{"compound": "4H-silicon carbide", "system": "Al substitutional on Si paired with a vacant C site, 4H polytype, charge 0, spin 1/2, on the hexagonal site of C and the quasi-cubic site of Si, about Cs symmetry, nucleus: Si with 3 C at 1.87 to 1.88 Å, with the most spin", "method": "r2SCAN on HSE06 geometries", "site spin magnetisation (Voronoi-cell integration) [electrons]": 0.394}
{"compound": "c-silicon", "system": "Hf interstitial, charge 0, spin 1, about C3v symmetry, nucleus: Si with 4 Si at 2.34 to 2.46 Å and 1 Hf at 2.77 Å, 2.77 Å from the atom with the most spin, mean of 3 alike", "method": "r2SCAN on HSE06 geometries", "remark": "the ground state is unsure; sensitive to the k-mesh", "site spin magnetisation (Voronoi-cell integration) [electrons]": 0.123}
{"compound": "baddeleyite-type hafnia", "system": "C substitutional on O paired with a vacant O site, charge +1, spin 1/2, on the O site with 4 Hf at a mean 2.20 Å and the O site with 3 Hf at a mean 2.08 Å, about C1 symmetry, nucleus: Hf with 6 O at 2.05 to 2.23 Å and 1 C at 2.34 Å, 2.34 Å from the atom with the most spin", "method": "DD-PBE0 on HSE06 geometries", "remark": "this charge is never the stable one", "site spin magnetisation (Voronoi-cell integration) [electrons]": 0.048}